{"formula": "Y at the bcc Mo Σ13 (431)[-111] symmetric tilt boundary", "case": "area per solute atom of 1.01 nm²", "xc": "r2SCAN", "remark": "not checked against measurements", "free-surface segregation energy, ΔE_seg^FS, relative to substitutional solute in bulk Mo, for the lowest-energy site on either fracture surface (negative = segregation favored) [eV]": -3.21}